DFT results

## HfZrTiNi3PdAs4 (Pm)
r2SCAN results
cell volume per atom: 16 Å³/atom